Calculated properties

r2SCAN meta-GGA gives an ordered alloy with C on 1 of 16 Ge sites in Ge (space group Fd-3m, #227) (charge-neutral Ge15C cell with F-43m symmetry, under [111] uniaxial tensile stress, remaining stresses zero) a [1-10] lateral strain at a longitudinal tensile strain of 1% of -0.2 %, a [1-10] lateral strain at a longitudinal tensile strain of 2.5% of -0.4 %, a [1-10] lateral strain at a longitudinal tensile strain of 5% of -0.7 %, a [1-10] lateral strain at a longitudinal tensile strain of 7.5% of -1.0 %, a [1-10] lateral strain at a longitudinal tensile strain of 10% of -1.2 % and a [1-10] lateral strain at a longitudinal tensile strain of 12.5% of -1.4 %.
r2SCAN meta-GGA gives an ordered alloy with Sb on 1 of 16 W sites in W (space group Im-3m, #229) (uncharged W15Sb ordered cell, symmetry Pm-3m, pulled along [100] under uniaxial stress) a [010] lateral strain at a longitudinal tensile strain of 15% of -4.8 % and a [010] lateral strain at a longitudinal tensile strain of 17.5% of -5.7 %.
r2SCAN meta-GGA predicts that an ordered alloy with Ag on 1 of 16 Ru sites in Ru (space group P63/mmc, #194) (charge-neutral Ru15Ag cell with P-6m2 symmetry, under [0001] uniaxial tensile stress, remaining stresses zero) (remark: run without spin, though a magnetic state lies lower at the highest stress) has a [2-1-10] lateral strain at a longitudinal tensile strain of 1% of -0.2 %, a [2-1-10] lateral strain at a longitudinal tensile strain of 2.5% of -0.6 %, a [2-1-10] lateral strain at a longitudinal tensile strain of 5% of -1.0 %, a [2-1-10] lateral strain at a longitudinal tensile strain of 7.5% of -1.5 %, a [2-1-10] lateral strain at a longitudinal tensile strain of 8.8% of -1.7 % and a [2-1-10] lateral strain at a longitudinal tensile strain of 10% of -1.9 %.
r2SCAN meta-GGA predicts that N1 Zr1 (space group Fm-3m, #225) (uniaxial tension along [111] superimposed on a constant hydrostatic tensile stress of 2 GPa, other stress components relaxed, stress and strain relative to the hydrostatic state) (remark: past the first instability in r2SCAN) has a transverse strain perpendicular to the loading direction and to [1-10] at 35% tensile strain of -3.9 %, a transverse strain perpendicular to the loading direction and to [1-10] at 37.5% tensile strain of -3.8 %, a transverse strain perpendicular to the loading direction and to [1-10] at 40% tensile strain of -3.7 %, a transverse strain perpendicular to the loading direction and to [1-10] at 42.5% tensile strain of -3.8 %, a transverse strain perpendicular to the loading direction and to [1-10] at 45% tensile strain of -3.8 % and a transverse strain perpendicular to the loading direction and to [1-10] at 47.5% tensile strain of -4.0 %.
r2SCAN meta-GGA gives InAs (space group F-43m) (under a constant hydrostatic pressure of 8 GPa, in tension along [111], other stresses relaxed, stress and strain counted from the hydrostatic state) a transverse strain perpendicular to the loading direction and to [1-10] at 30% tensile strain of -8.3 %.
r2SCAN meta-GGA predicts that an ordered alloy with W on 1 of 8 Ti sites in N1 Ti1 (space group Fm-3m, #225) (neutral Ti7WN8 cell of symmetry Fm-3m, in tension along [100], other stresses relaxed) has a transverse strain perpendicular to the loading direction and to [010] at 1% tensile strain of -0.2 %, a transverse strain perpendicular to the loading direction and to [010] at 2.5% tensile strain of -0.4 %, a transverse strain perpendicular to the loading direction and to [010] at 5% tensile strain of -0.8 %, a transverse strain perpendicular to the loading direction and to [010] at 7.5% tensile strain of -1.1 %, a transverse strain perpendicular to the loading direction and to [010] at 10% tensile strain of -1.5 % and a transverse strain perpendicular to the loading direction and to [010] at 12.5% tensile strain of -1.8 %.
r2SCAN meta-GGA gives Al1 C1 V2 (space group P63/mmc, #194) (MAX phase, tensile loading along [10-10] under uniaxial-stress conditions) a transverse strain perpendicular to the loading direction and to [-12-10] at 1% tensile strain of -0.3 %, a transverse strain perpendicular to the loading direction and to [-12-10] at 2.5% tensile strain of -0.7 %, a transverse strain perpendicular to the loading direction and to [-12-10] at 5% tensile strain of -1.3 %, a transverse strain perpendicular to the loading direction and to [-12-10] at 7.5% tensile strain of -2.0 %, a transverse strain perpendicular to the loading direction and to [-12-10] at 10% tensile strain of -2.8 % and a transverse strain perpendicular to the loading direction and to [-12-10] at 12.5% tensile strain of -3.7 %.
r2SCAN meta-GGA gives Rh2 Si1 (space group Pnma, #62) (structure type Co2Si, lattice parameters b < a < c, [001] tensile test under uniaxial stress conditions) a [100] lateral strain at a longitudinal tensile strain of 1% of -0.7 %, a [100] lateral strain at a longitudinal tensile strain of 2.5% of -1.7 %, a [100] lateral strain at a longitudinal tensile strain of 5% of -2.9 %, a [100] lateral strain at a longitudinal tensile strain of 7.5% of -3.7 %, a [100] lateral strain at a longitudinal tensile strain of 10% of -4.3 % and a [100] lateral strain at a longitudinal tensile strain of 12.5% of -4.6 %.
r2SCAN meta-GGA gives ZrO2 (space group P42/nmc) (tetragonal structure, in tension along [100], other stresses relaxed) (remark: past the first instability in r2SCAN) a transverse strain perpendicular to the loading direction and to [010] at 17.5% tensile strain of 3.9 %, a transverse strain perpendicular to the loading direction and to [010] at 20% tensile strain of 5.5 %, a transverse strain perpendicular to the loading direction and to [010] at 22.5% tensile strain of 6.8 %, a transverse strain perpendicular to the loading direction and to [010] at 25% tensile strain of 7.5 %, a transverse strain perpendicular to the loading direction and to [010] at 27.5% tensile strain of 7.8 % and a transverse strain perpendicular to the loading direction and to [010] at 30% tensile strain of 8.2 %.
r2SCAN meta-GGA gives Al2 Pt1 (space group Fm-3m, #225) (CaF2-type, uniaxial tensile stress along [100] superimposed on a fixed hydrostatic pressure of 8 GPa, other stresses relaxed, stress and strain measured from the pressurized state) (remark: past the first instability in r2SCAN) a transverse strain perpendicular to the loading direction and to [010] at 10% tensile strain of -3.9 %, a transverse strain perpendicular to the loading direction and to [010] at 12.5% tensile strain of -4.9 %, a transverse strain perpendicular to the loading direction and to [010] at 15% tensile strain of -5.8 %, a transverse strain perpendicular to the loading direction and to [010] at 17.5% tensile strain of -6.6 %, a transverse strain perpendicular to the loading direction and to [010] at 20% tensile strain of -7.4 % and a transverse strain perpendicular to the loading direction and to [010] at 22.5% tensile strain of -8.1 %.
r2SCAN meta-GGA gives Ca1 O1 (space group Fm-3m, #225) (stretched along [110], otherwise unconstrained) (remark: past the first instability in r2SCAN) a [001] lateral strain at a longitudinal tensile strain of 32.5% of -7.0 %, a [001] lateral strain at a longitudinal tensile strain of 35% of -7.4 % and a [001] lateral strain at a longitudinal tensile strain of 37.5% of -7.7 %.
r2SCAN meta-GGA gives RuSi (space group Pm-3m) (in compression along [111], other stresses relaxed) (remark: past the first instability in r2SCAN) a transverse strain along [1-10] at 24% compressive strain of 9.2 %, a transverse strain along [1-10] at 26% compressive strain of 10.4 %, a transverse strain along [1-10] at 28% compressive strain of 11.7 % and a transverse strain along [1-10] at 30% compressive strain of 13.2 %.
r2SCAN meta-GGA gives an ordered alloy with Cr on 1 of 16 Mo sites in Mo (space group Im-3m) (neutral Mo15Cr cell of symmetry Pm-3m, in tension along [100], other stresses relaxed) (remark: run without spin, though a magnetic state lies lower at the highest stress) a [010] lateral strain at a longitudinal tensile strain of 1% of -0.2 %, a [010] lateral strain at a longitudinal tensile strain of 2.5% of -0.6 %, a [010] lateral strain at a longitudinal tensile strain of 5% of -1.2 %, a [010] lateral strain at a longitudinal tensile strain of 7.5% of -1.8 %, a [010] lateral strain at a longitudinal tensile strain of 10% of -2.4 % and a [010] lateral strain at a longitudinal tensile strain of 11.2% of -2.9 %.
r2SCAN meta-GGA predicts that Al1 As1 (space group F-43m, #216) (under [111] uniaxial compressive stress) has a transverse strain perpendicular to the loading direction and to [1-10] at 12% compressive strain of 2.9 %, a transverse strain perpendicular to the loading direction and to [1-10] at 14% compressive strain of 3.4 %, a transverse strain perpendicular to the loading direction and to [1-10] at 16% compressive strain of 4.0 % and a transverse strain perpendicular to the loading direction and to [1-10] at 18% compressive strain of 4.6 %.
r2SCAN meta-GGA gives Al3 Ta1 (space group I4/mmm, #139) (D0₂₂, ideal tension in [101], relaxed transverse and shear stresses) a [010] lateral strain at a longitudinal tensile strain of 1% of -0.2 %, a [010] lateral strain at a longitudinal tensile strain of 2.5% of -0.5 %, a [010] lateral strain at a longitudinal tensile strain of 5% of -1.1 %, a [010] lateral strain at a longitudinal tensile strain of 7.5% of -1.7 %, a [010] lateral strain at a longitudinal tensile strain of 10% of -2.4 % and a [010] lateral strain at a longitudinal tensile strain of 12.5% of -3.3 %.
r2SCAN meta-GGA gives Al3Sc (space group Pm-3m) (L12 structure, under a constant hydrostatic tension of 2 GPa, in tension along [100], other stresses relaxed, stress and strain counted from the hydrostatic state) (remark: past the first instability in r2SCAN) a [010] lateral strain at a longitudinal tensile strain of 27.5% of -2.9 %, a [010] lateral strain at a longitudinal tensile strain of 30% of -3.0 %, a [010] lateral strain at a longitudinal tensile strain of 32.5% of -3.2 % and a [010] lateral strain at a longitudinal tensile strain of 35% of -3.5 %.
r2SCAN meta-GGA gives CoAl (space group Pm-3m) (in tension along [221], other stresses relaxed) (remark: run without spin, though a magnetic state lies lower at the highest stress) a [1-10] lateral strain at a longitudinal tensile strain of 1% of -0.1 %, a [1-10] lateral strain at a longitudinal tensile strain of 2.5% of -0.3 %, a [1-10] lateral strain at a longitudinal tensile strain of 5% of -0.6 %, a [1-10] lateral strain at a longitudinal tensile strain of 7.5% of -0.8 %, a [1-10] lateral strain at a longitudinal tensile strain of 10% of -1.1 % and a [1-10] lateral strain at a longitudinal tensile strain of 12.5% of -1.3 %.
r2SCAN meta-GGA predicts that O1 Zn1 (space group P63mc, #186) (wurtzite-type, uniaxial tensile stress ∥ [0001] added to a fixed isotropic tension of 2 GPa, cell otherwise relaxed, stress and strain taken from the prestressed state) has a transverse strain perpendicular to the loading direction and to [2-1-10] at 1% tensile strain of -0.3 %, a transverse strain perpendicular to the loading direction and to [2-1-10] at 2.5% tensile strain of -0.8 %, a transverse strain perpendicular to the loading direction and to [2-1-10] at 5% tensile strain of -1.5 %, a transverse strain perpendicular to the loading direction and to [2-1-10] at 7.5% tensile strain of -2.2 %, a transverse strain perpendicular to the loading direction and to [2-1-10] at 10% tensile strain of -2.7 % and a transverse strain perpendicular to the loading direction and to [2-1-10] at 12.5% tensile strain of -3.1 %.
r2SCAN meta-GGA predicts that Pd (space group Fm-3m) (in tension along [100], other stresses relaxed) (remark: a lower, probably false magnetic state was set aside; past the first instability in r2SCAN) has a transverse strain perpendicular to the loading direction and to [010] at 37.5% tensile strain of -7.0 %, a transverse strain perpendicular to the loading direction and to [010] at 40% tensile strain of -7.2 %, a transverse strain perpendicular to the loading direction and to [010] at 42.5% tensile strain of -7.3 % and a transverse strain perpendicular to the loading direction and to [010] at 45% tensile strain of -7.4 %.